crystal  space group  system  functional  remark  result
reaction Mo((CH3)3CN)(NH2)* → Mo((CH3)3CNH)(NH)* on Mo/N-terminated β-Mo2N(001)  -  -  rev-vdW-DF2  this method missed its lab check; the program warned about an electronic state; a much lower path may exist  reaction barrier measured from the adsorbed reactant 2.64 eV
In₃AlAs₄  P4̄3m, no. 215  Hᵢ, ordered phase of the alloy  DD-RSH-CAM  a lower state may be missing; this method missed its lab check  q_max (stable charge states) 1 e; lowest stable charge state -1 e
OH-terminated amorphous SiO₂ (4.1 OH nm⁻²)  -  Hf atom (in a molecule with no bond to the surface; bonded to 12 C) of intact adsorbed HfCp2Me2, adsorbed at an areal density of 0.69/nm²  PBEsol ΔSCF on r2SCAN+rVV10 geometries  its lab check passed, but had no case like this; one small patch, and a learned potential made the glass; the surface is metastable, as it has a lower form; its calibration, in a metal, may not carry over; less sure for a transition metal in a compound  binding energy Eb of the hafnium 4f7/2 level with respect to the vacuum level of the surface without adsorbates (calibrated to one measured line) 20.57 eV
CH₃C(CH₂)CH₃ adspecies on the Al termination of Al₃Ti(110)  -  -  rev-vdW-DF2  this method missed its lab check on binding energies  harmonic ΔG_ads at 200 °C, 10 Pa 0.64 eV; harmonic ΔG_ads at 300 °C, 10 Pa 0.87 eV; harmonic ΔG_ads at 400 °C, 10 Pa 1.09 eV